Calculated properties

Ba₂MnPtO₆ [P3̄m1] by r²SCAN+U → electron density of states mass 3.8 m_e, effective density of conduction states at 300 K 1.8e+20 per cm³, distance to the next conduction band of its spin 0.01 eV, hole mass 3.2 m_e, hole density of states mass 7.2 m_e, effective density of valence states at 300 K 4.8e+20 per cm³
Rb₂GaAlSe₄ [Fddd] by r²SCAN+rVV10 → electron density of states mass 1.3 m_e, effective density of conduction states at 300 K 3.8e+19 per cm³, distance to the next conduction band 0.10 eV, hole mass 1.5 m_e, hole density of states mass 1.7 m_e, effective density of valence states at 300 K 5.7e+19 per cm³
FrPbI₂Br [P4/mmm] by r²SCAN+rVV10 → electron density of states mass 0.59 m_e, effective density of conduction states at 300 K 1.1e+19 per cm³, distance to the next conduction band 0.00 eV, hole mass 0.16 m_e, hole density of states mass 0.15 m_e, effective density of valence states at 300 K 1.5e+18 per cm³
K₄AuBrCl₂ [P2/m] by r²SCAN+rVV10 → electron density of states mass 0.88 m_e, effective density of conduction states at 300 K 2.1e+19 per cm³, distance to the next conduction band 1.02 eV, hole mass 2.1 m_e, hole density of states mass 4.0 m_e, effective density of valence states at 300 K 2e+20 per cm³